Simulation summary

| Formula | System | Theory | Remark | Result |
|---|---|---|---|---|
| α-cristobalite SiO2(101) with a single-silanol surface concentration of 4.9 × 10¹⁴ cm⁻² | reaction O-Ta(NMe2)4* + H2O2 → O-Ta(NMe2)3(OOH)* + HNMe2 (co-reactant's ligand exchange; following O-H* + Ta(NMe2)5 → O-Ta(NMe2)4* + HNMe2; the grafted Ta is bonded to one O of the surface), periodic cell with a 1.63 nm² cross section | rev-vdW-DF2//r2SCAN+rVV10 | r2SCAN+rVV10 missed its lab check on barriers; a lower path may exist | activation barrier (from the adsorbed state) 0.34 eV; transition-state energy (relative to the separated reactants) -0.39 eV; reverse barrier (from the adsorbed products) 1.26 eV; overall barrier (largest rise from any state to a later one, desorption included) 1.20 eV |
| BaF2(111) facet | ligand transfer F* + AlCl(CH3)2 → CH3* + AlFCl(CH3), which hands CH3 to a top Ba atom (originally bonded to 7 F), lateral cell area of 1.48 nm² | RPBE//r2SCAN+rVV10 | r2SCAN+rVV10 missed its lab check on barriers; a higher saddle may lie on the way; a lower path may exist | activation barrier (from the adsorbed state) 2.65 eV; transition-state energy (relative to the separated reactants) 1.62 eV; reverse barrier (from the adsorbed products) 1.64 eV; overall barrier (largest rise from any state to a later one, desorption included) 2.65 eV |
| Ge(100)-(2×1), with one H on each dimer atom | etch step (*Ge)2(*GeH)GeH + N2O(g) → (*Ge)2GeH-O-*GeH + N2(g) (N2O inserting O into the Ge-Ge dimer bond), 1.28 nm² cell | RPBE//r2SCAN+rVV10 | r2SCAN+rVV10 missed its lab check on barriers; a lower path may exist | activation barrier (from the adsorbed state) 1.74 eV; transition-state energy (relative to the separated reactants) 1.82 eV; reverse barrier (from the adsorbed products) 4.21 eV; overall barrier (largest rise from any state to a later one, desorption included) 1.82 eV |
| (0001)-oriented α-Al2O3 with a hydroxylated surface, 15.3 bridge-bonded OH per nm² | reaction O-H* + NiCp2 → O-Ni(C5H5)* + CpH (first ligand exchange), 1.37 nm² slab cell | HSE06-D3(BJ)//r2SCAN+rVV10 | r2SCAN+rVV10 missed its lab check on barriers | activation barrier (from the adsorbed state) 1.79 eV; transition-state energy (relative to the separated reactants) 0.96 eV; reverse barrier (from an intermediate) 1.28 eV; overall barrier (largest rise from any state to a later one, desorption included) 1.79 eV |
| H-passivated diamond(110) | reaction CH3(g) + H* → CH4(g) (abstraction by a radical) at a surface C atom, 1.07 nm² slab cell | RPBE//r2SCAN+rVV10 | r2SCAN+rVV10 missed its lab check on barriers | activation barrier (from the adsorbed state) 0.45 eV; transition-state energy (relative to the separated reactants) 0.51 eV; reverse barrier (from the adsorbed products) 1.09 eV; overall barrier (largest rise from any state to a later one, desorption included) 0.51 eV |
| amorphous HfO2 with 6.7 OH per nm² | reaction O-H* + TiCl4 → O-TiCl3* + HCl (first ligand exchange), 1.19 nm² cell | r2SCAN+rVV10 | this method missed its lab check on barriers; a higher saddle may lie on the way; a lower path may exist; no saddle was found; one patch of a glass that a learned potential made | activation barrier (from the adsorbed state) 1.39 eV |
| bare β-Si3N4(0001) | reaction Ti(NMe2)4 → Ti(NMe2)3* + NMe2* (dissociative adsorption), 1.50 nm² cell | rev-vdW-DF2//r2SCAN+rVV10 | r2SCAN+rVV10 missed its lab check on barriers; a lower path may exist | activation barrier (from the adsorbed state) 0.88 eV; transition-state energy (relative to the separated reactants) -4.54 eV |
| GaN(0001) with 3 Cl per 4 outermost Ga atoms | etch step *GaCl2 + *N + HF(g) + H2O(g) → *GaCl2-F + *N-H + H2O(g), where F is shared with Ga (HF splitting its H-F bond over GaCl2 and N, with H2O as the proton's relay), lateral cell area of 1.05 nm² | RPBE//r2SCAN+rVV10 | not checked against measurements; a higher saddle may lie on the way; other bonds change too; the polar slab has an unscreened field; the saddle covers only a later part of the step | activation barrier (from the adsorbed state) 2.52 eV; transition-state energy (relative to the separated reactants) 2.43 eV |